DFT results

Compound & Case & Functional & Remark & Result \\
\hline
Si(111) surface with all other surface sites capped by H & reaction B2H6(g) → BH3* + BH3(g) (dissociative adsorption) at two neighbouring top atoms (bare Si and bare Si), surface cell area 1.15 nm² & rev-vdW-DF2//r2SCAN+rVV10 & r2SCAN+rVV10 missed its lab check on barriers; a lower path may exist; the products lie above the transition state; the saddle covers only part of the step & E$_a$ (relative to the adsorbed state) 0.18 eV; E$_{TS}$ relative to separated reactants -0.17 eV; max(E$_j$ − E$_i$) over all states i and later states j of the reaction path, including the desorbed state 0.93 eV \\
amorphous SiO$_2$ surface bearing 4.1 Si-CH$_3$ groups per square nanometer & etch step (*O)3Si(CH3) + HF(g) + H2O(g) → (*O)2SiF(CH3) + *OH + H2O(g) (HF breaking the Si-O back bond, with H2O as the proton's relay), surface Si with pre-reaction bonds to O of 1.61, 1.64 and 1.66 Å and to C of 1.84 Å, of which the 1.66 Å one breaks, lateral cell area 1.45 nm² & HSE06-D3(BJ)//r2SCAN+rVV10 with a ωB97M-V cluster correction & r2SCAN+rVV10 missed its lab check on barriers; may include the release of crowding strain; one patch of a glass that a learned potential made; one site of one small amorphous model & forward barrier from the adsorbed state 1.13 eV; TS energy relative to isolated reactants 0.10 eV; reverse activation energy relative to the adsorbed products 2.29 eV \\